Simulation summary

Formula; Space group; System; experiment; Method; Remark; Result
MgPbS2; Pmc21; -; -; LDA; doubtful: it includes the strain energy of another functional's geometry; E_f -0.93 eV atom⁻¹
ZrPt₃; I4/mmm, tetragonal; on the lattice of ZrAl3; -; GGA-PBEsol; -; "electronic density of states near the Fermi level (within about 0.2 eV) 0.508 states/eV per atom; Fermi-surface average of v_F 4.392 10⁵ m/s; Hill shear modulus 72.62 GPa; VRH-averaged elastic modulus E 189.9 GPa; stiffness matrix element C11 262.2 GPa; stiffness matrix element C12 181.4 GPa"
Cu₂GeS₃; Imm2, orthorhombic; +4.5% biaxial strain in the (100) plane; unstrained Cu2GeS3 (tetragonal): density = 4.45 g/cm³; r²SCAN; -; "unit cell dimension a 3.616 Å; unit cell dimension b 11.60 Å; lattice constant c 5.515 Å; theoretical density 4.248 g/cm^3; avg. NN distance r_NN 2.291 Å; minimum distance from Ge to its nearest neighbors 2.247 Å"
MgBe₄SSe₄; R3m, rhombohedral; -; -; DD-r²SCANH; -; computed energy band gap 3.52 eV
C18H8N4Te2; C2/m; -; -; HISS; -; computed energy band gap 0.00 eV
Y4ScP5; I4/m; -; -; OFR2; -; E_f -1.73 eV atom⁻¹
BaGeBr₆; Fm-3m, cubic; -; -; r²SCAN; -; average electron effective mass 0.47 m_0
TiVHf₂S₈; P-3m1, trigonal; -; -; LDA; -; net magnetic moment μ 0.08 μB/atom
Y₆WO₁₂; R-3, rhombohedral; +2% uniaxial strain along [0001]; -; GGA-PBEsol; -; "total energy per atom referenced to zero strain 3.245 meV per atom; uniaxial stress σ (positive in tension) 3.989 GPa"
NbPd5Si; P4/mmm; -; -; PET-OMat-S (machine-learned potential); -; "stiffness matrix element C44 71.04 GPa; ν_VRH 0.350; longitudinal sound speed in the polycrystalline material 5.014 km s⁻¹; transverse elastic wave velocity in the polycrystal 2.410 km s⁻¹; Debye temperature from elastic constants 322.9 K"
TaPt2Cu; P4/mmm; -; -; PET-OMat-S (machine-learned potential); -; bulk modulus 195 GPa
Zr₄Ti₄CuAg₃; Cm, monoclinic; -; -; MS-PBEl; -; electronic density of states near the Fermi level (within about 0.4 eV) 0.767 states/eV per atom
ZrMo₃Se₂Te₆; P3m1, trigonal; on the lattice of TiMo3Se2Te6; -; rev-vdW-DF2; -; computed energy band gap 0.00 eV
Y₂Ge₃Si₂; C2/m, monoclinic; -; -; GGA-PBEsol; -; volume per atom 19.3 Å^3/atom
C₅H₅Br₂N; Pca2₁, orthorhombic; at 4.5 GPa; -; rVV10; -; lowest zone-centre optic mode frequency (negative when imaginary) 13.10 1/cm
Zn2SiTe4; I-42m; -; -; DD-r²SCANH; -; computed energy band gap 1.93 eV
Cu₂HgSnS₄; I-42m, tetragonal; at 6 GPa; -; PET-OMAD-S (machine-learned potential); -; volume per atom 19.4 Å^3/atom
CaTiF₆; Fm-3m, cubic; +1% biaxial strain in the (001) plane; -; HSE06; doubtful; average electron effective mass 4.89 m_0
Sc₃YN₂; P6₃/mmc, hexagonal; at 2 GPa; -; PET-OMat-S (machine-learned potential); -; volume per atom 16.6 Å^3/atom
IrAlO₄; I4₁md, tetragonal; -2% uniaxial strain along [110]; -; GGA-PBEsol; -; volume per atom 9.7 Å^3/atom
Hf₂Zr₂C₂SeS; P3m1, trigonal; P3m1 order with 5% unlike pairs; -; r²SCAN-L; -; electronic density of states near the Fermi level (within about 0.4 eV) 0.224 states/eV per atom
In4AlP3Sb2; Imm2; at 4 GPa; -; HSE06; -; "unit cell dimension a 4.201 Å; unit cell dimension b 4.230 Å; lattice constant c 29.72 Å; theoretical density 5.173 g/cm^3; avg. NN distance r_NN 2.549 Å; minimum distance from P to its nearest neighbors 2.409 Å"
Sr₂RhZnN; P4/mmm, tetragonal; -; -; GGA-PBEsol; -; bulk modulus 70 GPa
LiAsO₂; P4/nmm, tetragonal; -; -; mBEEF; -; volume per atom 11.4 Å^3/atom
HfZr2CoNi2Al3; Amm2; +1% biaxial strain in the (001) plane; -; HSE06; -; "electronic density of states near the Fermi level (within about 0.2 eV) 0.467 states/eV per atom; total energy per atom referenced to zero strain 1.965 meV per atom; average in-plane stress (tensile positive) 2.049 GPa"
CaReF₆; R-3, rhombohedral; -; -; GGA-PBEsol; -; volume per atom 17.2 Å^3/atom
AuRhGeS4; Imma; -2.25% biaxial strain in the (100) plane; -; r²SCAN; doubtful: two programs disagree under PBEsol; total energy per atom referenced to zero strain 11.07 meV per atom
NdY₂O₄Cl; P4/mmm, tetragonal; -; -; r²SCAN; doubtful: the cell isn't fully relaxed; E_f -3.44 eV atom⁻¹
TiSn₃S₆Se₂; C2, monoclinic; -; -; GGA-PBEsol; -; volume per atom 23.1 Å^3/atom
PtNb₂S₆; C2/m, monoclinic; +2.4% biaxial strain in the (001) plane, other dimensions held; -; rev-vdW-DF2; -; computed energy band gap 0.00 eV
MgCuAgI₄; Ama2, orthorhombic; -; -; MS2; doubtful: it includes the strain energy of another functional's geometry; E_f -0.60 eV atom⁻¹
BaAu₂SiS₃Se; P1, triclinic; -; -; SG4; -; E_f -0.79 eV atom⁻¹